According to r²SCAN+rVV10, lithium barium orthosilicate (Li$_{2}$BaSiO$_{4}$) (I$\bar{4}$2m) (+2% biaxial strain in the (100) plane, other dimensions held) has a harmonic mean of the directional hole effective masses of 1.319 m_e, an energy relative to the unstrained structure of 5.283 meV/atom and an avg. in-plane stress (+ = tension) of 3.700 GPa.